crystal  space group  method  remark  enthalpy of formation [eV/atom]
Ti₂CSn  R-3m  optB86b-vdW  -  -0.77
Y₃InCu₄O₈  R-3m  r2SCAN  -  -2.30
NbRu₂Pt  P4/mmm  rev-vdW-DF2  doubtful: it includes the strain energy of another functional's geometry  -0.40
NiRh₂  I4/mmm  r2SCAN  -  0.06
VWP₂  Pmc2₁  r2SCAN+SOC  -  -0.64
Ti4BN3  Pm-3m  optB88-vdW  doubtful: it includes the strain energy of another functional's geometry  -1.85
Cs₂AgCl  Cmcm  r2SCAN+rVV10  -  -1.10
Na₂LiI₃Br₆  C2/m  AM05  -  -0.98